Within SevenNet-l3i5+D3(BJ) (machine-learned potential), CaSrSF2 (No. 123) (2 + 2 superlattice) is found to have a ΔE_f of -3.3 eV per atom.